First-principles data

| Formula | Case | Method | Remark | W 4f7/2 core-level binding energy relative to EF (calibrated against one experimental peak) [eV] | W 4f7/2 chemical shift referenced to the substrate's own W 4f7/2 line [eV] |
|---|---|---|---|---|---|
| adsorbate-free W(110) | surface W atom (bonded to 10 W, and to N of the adsorbate; 0.1 Å above the adsorbate-free surface's top heavy atom; one of 2 alike) beside the adsorbed product of the step SiMe3* → SiMe2* + Me* (earlier: SiMe3(NMe2) dissociates at its bond to NMe2), coverage = 0.88/nm2 | PBEsol ΔSCF on r2SCAN+rVV10 geometries | its lab check passed, but had no case like this; the product may have lower forms | 31.20 | -0.19 |